Within DFT (LDA), the (100) surface of Bi2CuO4 (space group I4/mmm) (5.9 Å film) is found to have a density of states within about 0.2 eV of the Fermi level of 0.323 states/eV per atom.
A (11-20) film of Ti2InN (about 9 Å thick (on the ordered crystal's own axes), with Sc for the outermost In) was studied in DFT-PBEsol, where its density of states within about 0.2 eV of the Fermi level equals 0.898 states/eV per atom, its spin polarisation near the Fermi level equals 2.70 % and its largest spin moment on one atom equals 0.549 μB.
Within DFT-r2SCAN, a (110)-oriented film of SrCa4Mg (around 8 Å in thickness, indices relative to the ordered structure's axes, outermost Ca exchanged for Ba) is found to have a density of states within about 0.2 eV of the Fermi level of 1.443 states/eV per atom.
Within DFT-HSE06, the (11-20) surface of MoNiCu (space group P-6m2) (6.1 Å film) is found to have a density of states within about 0.2 eV of the Fermi level of 0.753 states/eV per atom.
Within DFT-HSE06, Fe5Pt2Pd2Ni (space group P4mm) is found to have a density of states within about 0.2 eV of the Fermi level of 0.421 states/eV per atom, a spin polarisation near the Fermi level of -50.77 % and a largest spin moment on one atom of 3.425 μB.
Within HSE12, the (110) surface of Ru2NiAl2 (space group I4mm) (4.2 Å film) is found to have a density of states within about 0.2 eV of the Fermi level of 0.154 states/eV per atom.
Within GAM, the FePd3Cu (001) surface (space group Cmcm, no. 63) (3.9-Å-thick slab) is found to have a density of states within about 0.2 eV of the Fermi level of 1.001 states/eV per atom, a spin polarisation near the Fermi level of -62.31 % and a largest spin moment on one atom of 3.409 μB.
A 2D slab of V2Te3 (space group C2/m, no. 12) (1 layer thick) was studied in HSE12s, where its density of states within about 0.2 eV of the Fermi level equals 0.279 states/eV per atom.